DFT results

freestanding Hf₀.₅Zr₀.₅O₂ membrane with (101) faces and 6 cation layers, derived from the tetragonal P42/nmc polymorph, indexed on a 3.6 × 3.6 × 5.2 Å cell, Hf and Zr in alternate planes, bare, doped with 2 Sm for Hf and 1 O vacancy per 45 Å² cell, dopants in the middle layers by r2SCAN+rVV10 (remark: not checked against measurements; the doped film is only metastable; the k-mesh can miss a band edge; 4f levels left out) → ionization energy of the surface with the higher vacuum level 7.15 eV, depth of the valence band maximum below the lower of the two surface vacuum levels 6.64 eV, electron affinity (E_vac − EC), higher-E_vac face 3.14 eV, E_vac − E_CBM on the side where the vacuum level is lower 2.62 eV, theoretical electronic band gap (counting any surface states) 4.01 eV
M-phase (P21/c) Hf₀.₅Zr₀.₅O₂ (101) film with 8 layers of metal ions and vacuum on both sides, Hf and Zr in alternate planes, with 3 H2O taken up on each face per 41 Å² cell by one-shot HSE06 on r2SCAN+rVV10 orbitals and geometries (remark: not checked against measurements; sensitive to the arrangement of H; the k-mesh can miss a band edge) → IP (average of both sides) 6.88 eV, electron affinity E_vac − EC (avg. of both sides) 1.12 eV, theoretical electronic band gap (counting any surface states) 5.76 eV